tetragonal AgCs2Br7 (I4/mmm, tetragonal) (on the lattice of Rb2AgBr7) was studied in PBEsol (remark: doubtful), where its direction-averaged hole mass mh (harmonic mean) equals 0.239 m_0.